Computed values

formula & system & theory & remark & result \\
\hline
aqueous cleavage of the Ge-Ge bond of Ge(OH)2-Ge on an edge of a ten-atom cage cut from germanium and capped with H, as on a (100) face (a cluster model of germanium) by HF2⁻ & associative attack at 1 molar etchant, with 3 more water molecules included explicitly & ωB97M-V/C-PCM//B3LYP-D4 & this method missed its lab check; ωB97M-V's barriers for Ge and SiGe are far above those from measured etch rates & ΔG‡ at 25 °C (maximum rise in G from the reactants or any prior minimum) 112.4 kJ/mol; log10 of the reaction rate per bond in 1/s from the Eyring equation at 25 °C with 1 M etchant -6.9 \\
the aqueous cleavage of the Si-Si bond of SiH2(SiH3)-SiH3 (a cluster model of silicon) by HF2⁻ & no further explicit waters, etchant at 1 mol/L, associative path & r2SCAN-D4/SMD//B3LYP-D4 & this method missed its lab check; with so few waters the barrier may be far off & ΔG‡ at 25 °C (maximum rise in G from the reactants or any prior minimum) 76.0 kJ/mol; log10 of the reaction rate per bond in 1/s from the Eyring equation at 25 °C with 1 M etchant -0.5 \\
aqueous Al-N scission with HF$_{2}$⁻ as the etching species (Al(OH)F(H$_{2}$O)-NHAl(OH)$_{2}$(H$_{2}$O) cluster for AlN) & microsolvated by 3 extra waters, 1 mol/L etchant, metal binds the entering ligand first & LC-ωPBE-D3(BJ)/SMD//B3LYP-D4 & this method missed its lab check; rough, as its top isn't a saddle; the metal has fewer neighbors than in many solids, so may react far more easily than its film; the metal may hold too few waters; ωB97M-V's barriers on metals are below measured ones; forms with a further bridge, which can be much lower, were left out & ΔG‡ at 25 °C (maximum rise in G from the reactants or any prior minimum) 45.0 kJ/mol; log10 of the reaction rate per bond in 1/s from the Eyring equation at 25 °C with 1 M etchant 4.9 \\
the aqueous oxidation of the Si-Si bond of SiH(SiH3)2-SiH3 (a cluster model of silicon) by HO2⁻ & 4 further explicit waters, etchant at 1 mol/L, an alternative to the lowest path found, multistep oxidation & PBE0-D3(BJ)/SMD//B3LYP-D4 & this method missed its lab check & ΔG‡ at 25 °C (maximum rise in G from the reactants or any prior minimum) 52.1 kJ/mol \\
the aqueous oxidation of the Ga-Sb bond of GaCl2(H2O)-SbH2 (a cluster model of GaSb) by Br2 & 3 further explicit waters, etchant at 1 mol/L, multistep oxidation & LC-ωPBE-D3(BJ)/SMD//B3LYP-D4 & this method missed its lab check; a deeper minimum may come first, from which it would be higher; rough, as its top isn't a saddle; the metal has fewer neighbors than in many solids, so may react far more easily than its film; the metal may hold too few waters; ωB97M-V's barriers on metals are below measured ones & ΔG‡ at 25 °C (maximum rise in G from the reactants or any prior minimum) 15.8 kJ/mol; log10 of the reaction rate per bond in 1/s from the Eyring equation at 25 °C with 1 M etchant 10.0 \\
the aqueous cleavage of the Si-Si bond of SiH2(SiH3)-SiH3 (a cluster model of silicon) by water & 2 further explicit waters, in pure water, an alternative to the lowest path found, direct path with no adduct & DLPNO-CCSD(T)/CBS//B3LYP-D4 plus ωB97M-V/SMD solvation & this method missed its lab check; rough, as a constrained structure stands in for a saddle & ΔG‡ at 25 °C (maximum rise in G from the reactants or any prior minimum) 177.6 kJ/mol \\
Si–Si bond cleavage in Si(OH)$_{3}$-Si(GeH$_{3}$)$_{3}$ (SiGe cluster model) by H2O in aqueous solution & +3 explicit H2O, pure H2O, associative, not the lowest path found & LC-ωPBE-D3(BJ)/SMD//B3LYP-D4 & this method missed its lab check & ΔG‡ at 25 °C (maximum rise in G from the reactants or any prior minimum) 98.9 kJ/mol \\
aqueous Si-O scission with HF$_{2}$⁻ as the etching species (SiF$_{3}$-OSiH$_{3}$ cluster for SiO$_{2}$) & associative attack at 1 molar etchant, with 4 more water molecules included explicitly & ωB97M-V/C-PCM//B3LYP-D4 & this method missed its lab check & Gibbs free energy barrier at 25 °C (largest rise from the reactants or any preceding minimum, including off-path minima) 35.2 kJ/mol; log10 of the reaction rate per bond in 1/s from the Eyring equation at 25 °C with 1 M etchant 6.6 \\
B–O bond cleavage in B(OH)$_{2}$-OSi(OH)$_{3}$ (a borosilicate glass cluster model) by HF in aqueous solution & 6 extra explicit H2O, [etchant] = 1 M, associative alternative to the lowest pathway found & ωB97M-V/SMD//B3LYP-D4 & this method missed its lab check & ΔG‡ at 25 °C (maximum rise in G from the reactants or any prior minimum) 40.0 kJ/mol \\
Si-Si bond-breaking attack of NH$_{2}$O⁻(aq) on the SiH$_{2}$(OH)-SiH$_{3}$ cluster model of silicon & associative attack at 1 molar etchant, with 3 more water molecules included explicitly & PBE0-D3(BJ)/SMD//B3LYP-D4 & this method missed its lab check & ΔG‡ at 25 °C (maximum rise in G from the reactants or any prior minimum) 39.7 kJ/mol; log10 of the reaction rate per bond in 1/s from the Eyring equation at 25 °C with 1 M etchant 5.8 \\
the aqueous oxidation of the Ge-Si bond of GeH3-SiH3 (a cluster model of SiGe) by H2O2 with HF & 3 further explicit waters, etchant at 1 mol/L, its parts already together, an alternative to the lowest path found, one-step oxidation & r2SCAN-D4/SMD//B3LYP-D4 & this method missed its lab check; ωB97M-V's barriers for Ge and SiGe are far above those from measured etch rates & ΔG‡ at 25 °C (maximum rise in G from the reactants or any prior minimum) 83.3 kJ/mol \\
HF$_{2}$⁻ attack, with NH$_{4}$⁺ present, on the Si-O bond of the BSG cluster Si(OH)$_{3}$-OB(OH)$_{2}$ in water & associative route in 1 M pre-associated etchant with 3 extra explicit solvent waters & ωB97M-V/C-PCM//B3LYP-D4 & this method missed its lab check & ΔG‡ at 25 °C (maximum rise in G from the reactants or any prior minimum) 39.9 kJ/mol; common logarithm of the transition-state theory (TST) rate per bond per second with 1 molar pre-associated etchant at 25 °C 5.8 \\
aqueous cleavage of the Si-O bond of Si(OH)3-OB(OH)3⁻ (a cluster model of borosilicate glass) by water (helped by NH3) & 3 extra explicit H2O, [etchant] = 1 M, associative alternative to the lowest pathway found & PBE0-D3(BJ)/SMD//B3LYP-D4 & this method missed its lab check & ΔG‡ at 25 °C (maximum rise in G from the reactants or any prior minimum) 70.4 kJ/mol \\
aqueous cleavage of the Si-C bond of Si(OH)2-CH2 in the ring Si(OH)2CH2(SiH2CH2) (a cluster model of SiC or SiCO) by HF2⁻ & associative attack at 1 molar etchant, with 3 more water molecules included explicitly & LC-ωPBE-D3(BJ)/SMD//B3LYP-D4 & this method missed its lab check & ΔG‡ at 25 °C (maximum rise in G from the reactants or any prior minimum) 90.1 kJ/mol; log10 of the reaction rate per bond in 1/s from the Eyring equation at 25 °C with 1 M etchant -3.0 \\
wet-etch step in which HF in water breaks the Al-O bond of the Al$_{2}$O$_{3}$ cluster model Al(OH)F(H$_{2}$O)-OAl(OH)$_{2}$(H$_{2}$O) & microsolvated by 3 extra waters, 1 mol/L etchant, metal binds the entering ligand first & PBE0-D3(BJ)/SMD//B3LYP-D4 & this method missed its lab check; the metal has fewer neighbors than in many solids, so may react far more easily than its film; the metal may hold too few waters; ωB97M-V's barriers on metals are below measured ones; forms with a further bridge, which can be much lower, were left out & ΔG‡ at 25 °C (maximum rise in G from the reactants or any prior minimum) 47.2 kJ/mol; log10 of the reaction rate per bond in 1/s from the Eyring equation at 25 °C with 1 M etchant 4.5 \\
the aqueous cleavage of the Si-N bond of Si(NH2)2(OH)-NHSiH3 (a cluster model of silicon nitride) by H3PO4 & 2 further explicit waters, etchant at 1 mol/L, a second alternative to the lowest path found, associative path & ωB97M-V/SMD//B3LYP-D4 & this method missed its lab check; rough, as a constrained structure stands in for a saddle; ωB97M-V's Si-N barriers are far below those from measured etch rates & ΔG‡ at 25 °C (maximum rise in G from the reactants or any prior minimum) 61.5 kJ/mol \\
aq. H$_{2}$O$_{2}$ oxidation of Zn(OH)(H$_{2}$O)$_{2}$-SeH (Zn-Se bond, ZnSe cluster model) & 1 M etchant, +3 explicit H2O, multi-step oxidation & ωB97M-V/C-PCM//B3LYP-D4 & this method missed its lab check; probably too high, as this functional overestimates saddles with a long O-O bond; the metal has fewer neighbors than in many solids, so may react far more easily than its film; the metal may hold too few waters; ωB97M-V's barriers on metals are below measured ones & ΔG‡ at 25 °C (maximum rise in G from the reactants or any prior minimum) 120.9 kJ/mol; log10 of the reaction rate per bond in 1/s from the Eyring equation at 25 °C with 1 M etchant -8.4 \\
Si–N bond-breaking reaction with two HF in aqueous etching of SiCN, modeled by the Si(CH$_{2}$SiH$_{3}$)(OH)$_{2}$-NHSiH$_{3}$ cluster & associative route in 1 M pre-associated etchant with 3 extra explicit solvent waters & LC-ωPBE-D3(BJ)/SMD//B3LYP-D4 & this method missed its lab check; ωB97M-V's Si-N barriers are far below those from measured etch rates & ΔG‡ at 25 °C (maximum rise in G from the reactants or any prior minimum) 42.9 kJ/mol; common logarithm of the transition-state theory (TST) rate per bond per second with 1 molar pre-associated etchant at 25 °C 5.3 \\
the aqueous cleavage of the Ge-Si bond of Ge(OH)2-Si on an edge of a ten-atom cage cut from silicon and capped with H, as on a (100) face, with Si elsewhere (a cluster model of SiGe) by HF & 3 further explicit waters, etchant at 1 mol/L, associative path & ωB97M-V/SMD//B3LYP-D4 & this method missed its lab check; ωB97M-V's barriers for Ge and SiGe are far above those from measured etch rates & ΔG‡ at 25 °C (maximum rise in G from the reactants or any prior minimum) 128.7 kJ/mol; log10 of the reaction rate per bond in 1/s from the Eyring equation at 25 °C with 1 M etchant -9.7; Eyring log(k$_{2}$/M⁻¹ s⁻¹) per bond at 25 °C and infinite dilution -9.7 \\
Ta–O bond cleavage in TaO(OH)$_{2}$-OTaO(OH)$_{2}$ (a cluster model of Ta$_{2}$O$_{5}$) by Cl⁻ in aqueous solution & extra explicit H2O: 3, etchant: 1 mol/L, path: alternative to lowest found, mechanism: metal binds incoming group first & r2SCAN-D4/SMD//B3LYP-D4 & this method missed its lab check; the metal has fewer neighbors than in many solids, so may react far more easily than its film; the metal may hold too few waters; ωB97M-V's barriers on metals are below measured ones; forms with a further bridge, which can be much lower, were left out & ΔG‡ at 25 °C (maximum rise in G from the reactants or any prior minimum) 65.0 kJ/mol \\
the aqueous cleavage of the Si-O bond of Si(OH)3-OTi(OH)3 (a cluster model of a silicate of Ti) by acid hydrolysis with H3O⁺ & 3 further explicit waters, etchant at 1 mol/L, associative path & LC-ωPBE-D3(BJ)/SMD//B3LYP-D4 & this method missed its lab check; the metal has fewer neighbors than in many solids, so may react far more easily than its film; the metal may hold too few waters; forms with a further bridge, which can be much lower, were left out & ΔG‡ at 25 °C (maximum rise in G from the reactants or any prior minimum) 51.3 kJ/mol; log10 of the reaction rate per bond in 1/s from the Eyring equation at 25 °C with 1 M etchant 3.8 \\
the aqueous cleavage of the Ge-Ge bond of GeH3-GeH3 (a cluster model of germanium) by HF2⁻ with NH4⁺ & 3 further explicit waters, etchant at 1 mol/L, its parts already together, an alternative to the lowest path found, direct path with no adduct & LC-ωPBE-D3(BJ)/SMD//B3LYP-D4 & this method missed its lab check; rough, as a constrained structure stands in for a saddle; ωB97M-V's barriers for Ge and SiGe are far above those from measured etch rates & ΔG‡ at 25 °C (maximum rise in G from the reactants or any prior minimum) 167.5 kJ/mol \\
Si-O acid hydrolysis of Si(OH)$_{3}$-OH by H$_{3}$O⁺(aq) & 6 extra explicit H2O, [etchant] = 1 M, associative alternative to the lowest pathway found & LC-ωPBE-D3(BJ)/SMD//B3LYP-D4 & this method missed its lab check; probably too high, as the hydronium must stay beside the bond & ΔG‡ at 25 °C (maximum rise in G from the reactants or any prior minimum) 68.9 kJ/mol \\
the aqueous cleavage of the Si-F bond of Si(OH)3-F by OH⁻ & 4 further explicit waters, etchant at 1 mol/L, an alternative to the lowest path found, associative path & LC-ωPBE-D3(BJ)/SMD//B3LYP-D4 & this method missed its lab check & ΔG‡ at 25 °C (maximum rise in G from the reactants or any prior minimum) 53.0 kJ/mol \\
the aqueous cleavage of the Sn-N bond of Sn(OH)3-NHSn(OH)3 (a cluster model of the oxidised surface of a nitride of Sn) by H2O2 (keeping its O-O bond) & 3 further explicit waters, etchant at 1 mol/L, an alternative to the lowest path found, a path on which the metal first binds the new group & r2SCAN-D4/SMD//B3LYP-D4 & this method missed its lab check; rough, as a constrained structure stands in for a saddle; the metal has fewer neighbors than in many solids, so may react far more easily than its film; the metal may hold too few waters; ωB97M-V's barriers on metals are below measured ones; forms with a further bridge, which can be much lower, were left out & ΔG‡ at 25 °C (maximum rise in G from the reactants or any prior minimum) 67.9 kJ/mol \\
aqueous OH⁻ attack on the Si-H bond of the H-rich nitride or polysilazane model cluster SiH(NH$_{2}$)$_{2}$-H & associative attack at 1 molar etchant, with 3 more water molecules included explicitly & PBE0-D3(BJ)/SMD//B3LYP-D4 & this method missed its lab check & ΔG‡ at 25 °C (maximum rise in G from the reactants or any prior minimum) 55.6 kJ/mol; log10 of the reaction rate per bond in 1/s from the Eyring equation at 25 °C with 1 M etchant 3.1 \\
the aqueous cleavage of the Si-Si bond of Si(SiH3)3-SiH3 (a cluster model of silicon) by OH⁻ & 3 further explicit waters, etchant at 1 mol/L, associative path & PBE0-D3(BJ)/SMD//B3LYP-D4 & this method missed its lab check & ΔG‡ at 25 °C (maximum rise in G from the reactants or any prior minimum) 63.3 kJ/mol; log10 of the reaction rate per bond in 1/s from the Eyring equation at 25 °C with 1 M etchant 1.7 \\
aqueous Si-O scission with OH⁻ as the etching species (SiF$_{3}$-OSiH$_{3}$ cluster for SiO$_{2}$) & 1 further explicit water, etchant at 1 mol/L, associative path & PBE0-D3(BJ)/SMD//B3LYP-D4 & this method missed its lab check; with so few waters the barrier may be far off & ΔG‡ at 25 °C (maximum rise in G from the reactants or any prior minimum) 78.9 kJ/mol; log10 of the reaction rate per bond in 1/s from the Eyring equation at 25 °C with 1 M etchant -1.0 \\
Hf silicate Hf-O scission by HF with H$_{3}$O⁺ (aqueous, cluster model HfF$_{3}$-OSi(OH)$_{3}$) & pathway with the new ligand coordinating to the metal first, 3 additional explicit waters, preformed etchant complex at 1 mol/L & LC-ωPBE-D3(BJ)/SMD//B3LYP-D4 & this method missed its lab check; B3LYP-D4 and ωB97M-V disagree, so the saddle may be misplaced; the metal has fewer neighbors than in many solids, so may react far more easily than its film; the metal may hold too few waters; ωB97M-V's barriers on metals are below measured ones; forms with a further bridge, which can be much lower, were left out & ΔG‡ at 25 °C (maximum rise in G from the reactants or any prior minimum) 36.5 kJ/mol; common logarithm of the transition-state theory (TST) rate per bond per second with 1 molar pre-associated etchant at 25 °C 6.4 \\
the aqueous cleavage of the Si-Ge bond of SiH3-GeH3 (a cluster model of SiGe) by F⁻ with NH4⁺ & 3 further explicit waters, etchant at 1 mol/L, its parts already together, associative path & LC-ωPBE-D3(BJ)/SMD//B3LYP-D4 & this method missed its lab check; ωB97M-V's barriers for Ge and SiGe are far above those from measured etch rates & ΔG‡ at 25 °C (maximum rise in G from the reactants or any prior minimum) 91.6 kJ/mol; common logarithm of the transition-state theory (TST) rate per bond per second with 1 molar pre-associated etchant at 25 °C -3.2 \\
aqueous oxidation of the Si-Si bond of SiH(NH2)2-SiH3 (a cluster model of silicon-rich nitride) by HO2⁻ & +3 explicit H₂O, c(etchant) = 1 mol/L, stepwise oxidation, alternative to the most favorable path found & DLPNO-CCSD(T)/CBS//B3LYP-D4 plus ωB97M-V/SMD solvation & this method missed its lab check & ΔG‡ at 25 °C (maximum rise in G from the reactants or any prior minimum) 40.2 kJ/mol \\
the aqueous cleavage of the Si-N bond of Si(NH2)(OH)2-N(SiH3)2 (a cluster model of silicon nitride) by HF2⁻ with NH4⁺ & 3 further explicit waters, etchant at 1 mol/L, its parts already together, associative path & ωB97M-V/C-PCM//B3LYP-D4 & this method missed its lab check; probably overstates the barrier, as another protonated group would leave first; ωB97M-V's Si-N barriers are far below those from measured etch rates & ΔG‡ at 25 °C (maximum rise in G from the reactants or any prior minimum) 34.1 kJ/mol; common logarithm of the transition-state theory (TST) rate per bond per second with 1 molar pre-associated etchant at 25 °C 6.8 \\